Q: What does DFT-r2SCAN give for trigonal TiTl$_{2}$LiCl$_{6}$ [P$\bar{3}$m1]?
A: The magnetization M is 0.10 Bohr magnetons per atom.

Task: estimate the DFT (LDA) result for orthorhombic Pd$_{4}$Ge [Cmmm] (remark: doubtful: it includes the strain energy of another functional's geometry).
Answer: formation energy per atom -0.31 eV per atom

Q: What does DFT-PBEsol give for Cr replacing Fe (site 3 of 6) in tetragonal NiPd$_{3}$Co$_{2}$Fe$_{6}$ [P4mm] (8.33% Cr) (remark: doubtful)?
A: The lattice parameter along the a axis is 2.628 Å, the c is 20.92 Å, the mean distance between the dopant and its 12 nearest neighbours is 2.579 Å and the relative change in volume per atom is -0.579 %.

Task: estimate the SG4 result for a (100) film of Ca2AlF8 (about 13 Å thick (on the ordered crystal's own axes), with Ba for the outermost Ca) (remark: doubtful: the cells may differ in a second way, such as a distortion that only some of them made, so their differences needn't come from the stated change).
Answer: D(E) averaged from about 0.2 eV below to about 0.2 eV above E$_{F}$ 0.956 states/eV per atom

Q: What does DFT-r2SCAN give for the (110) surface of Mg3Zn2Sn [P4/mmm] (9.4 Å film)?
A: The vacuum work function is 3.75 eV.

Task: estimate the HISS+SOC result for the (100) surface of monoclinic Bi$_{2}$Ba$_{4}$S [C2/m] (12.3 Å film).
Answer: calculated minimum direct band gap 0.367 eV

Q: What does r2SCAN+D4 give for a neutral vacant In site (site 3 of 4) in monoclinic In$_{4}$S$_{3}$Se$_{3}$ [Cm] (30-atom cell, from the pure elements) (remark: doubtful: it includes the strain energy of another functional's geometry)?
A: The energy of formation is 4.51 eV.

Q: What does MS0 give for Pt replacing Ir (site 1 of 2) in orthorhombic Ir$_{2}$Si [Pnma] (1 in 16) (remark: doubtful: it includes the strain energy of another functional's geometry)?
A: The substitution energy is -0.02 eV.

Q: What does DFT-r2SCAN give for a neutral vacant O site (next to 3 Fe and 1 Mn) in cubic Fe$_{4}$MnCuO$_{8}$ [F$\bar{4}$3m] (28-atom cell)?
A: The D(E) averaged from about 0.4 eV below to about 0.4 eV above E$_{F}$ is 0.453 states/eV per atom, the spin polarisation in the vicinity of the Fermi level is 34.58 %, the total magnetization of the cell is 47.84 μB and the highest spin moment of any atom is 4.151 μB.

Task: estimate the PET-OMAD-S (machine-learned potential) result for the (11-20) surface of CuTiGe [P63mc] (8.1 Å film).
Answer: surface energy σ 1.74 J m-2

Q: What does r2SCAN+SOC give for the (100) surface of orthorhombic AlGa$_{2}$N$_{2}$P [Imm2] (6.8 Å film)?
A: The ionization potential is 5.70 eV.

Q: What does DFT-r2SCAN give for Hf replacing Zr in rhombohedral ZrY$_{3}$O [R$\bar{3}$m] (1 in 7)?
A: The lattice parameter along the a axis is 6.848 Å, the c is 8.381 Å, the mean distance between the dopant and its 12 nearest neighbours is 3.415 Å and the relative change in volume per atom is -0.143 %.